{"compound": "MgZrPt₄", "space_group": "F4̄3m, #216", "method": "r2SCAN meta-GGA", "shear modulus [GPa]": 75, "Young's modulus [GPa]": 201}